compound  symmetry  system  theory  remark  result
GaAl3P2Sb2  R3m  +3.6% shear strain between [11-20] and [1-100]  GAM  without LO-TO splitting  top zone-centre optical mode 422 cm⁻¹
Ta2InLuO8  Cm  -  HSE06+BSE  doubtful  lowest direct exciton binding energy 1.268 eV; lowest bright exciton energy 4.996 eV; index of refraction at 589 nm (excitons included) 2.017
Zn2CdMgTe4  Amm2  -  r²SCAN+D3(BJ)  -  lowest ω_opt(Γ) (< 0 if imaginary) 34.82 cm⁻¹; ⟨ε∞⟩ 6.952; long-wavelength index of refraction (isotropic average) 2.637
ZrZn5Ga  P4/mmm  -  hybrid DFT (HSE06)  -  formation energy -0.02 eV per atom
AgCu3  P-6m2  -  DFT (r2SCAN)  -  in-plane ρ0 × λ (⊥ c) 7.042 10⁻¹⁶ Ω m²; c-axis resistivity–mean free path product 8.219 10⁻¹⁶ Ω m²
Pd2AgIn4Sr  Immm  -  hybrid DFT (HSE06)  -  mean atomic volume 22.5 Å3/atom
D03 Fe3Ga  Fm-3m  -  DFT-PBEsol  -  net magnetization 1.49 μB/atom
VAg2KO4  I-42m  -  DFT-PBEsol  -  formation energy -1.47 eV per atom
ScGaAl2N4  P3m1  -0.5% uniaxial strain along [0001]  hybrid DFT (HSE06)  -  theoretical bandgap 4.12 eV
SnLiAs  R-3m  -  DFT (LDA)  without LO-TO splitting  top zone-centre optical mode 356 cm⁻¹
Ga4Re3MnSi4  I4mm  -  DFT-PBEsol  -  mean atomic volume 13.2 Å3/atom
InAu3  Pmmn  -3% [001] uniaxial strain  r²SCAN+D3(BJ)-ATM  doubtful  energy difference ΔE with respect to the unstrained lattice 3.541 meV atom⁻¹
Ga4InAs2Sb3  Imm2  under biaxial strain of +2% in the (001) plane  hybrid DFT (HSE06)  -  mean atomic volume 28.2 Å3/atom
SrIrRhB2  I-4m2  -  HSE12s  -  theoretical bandgap 0.00 eV
Al4NPSbAs  I-4  -  hybrid DFT (HSE06)  -  effective mass of electrons 0.28 m_0
BiInRb2I6  R3  -  optB88-vdW  without LO-TO splitting  top zone-centre optical mode 105 cm⁻¹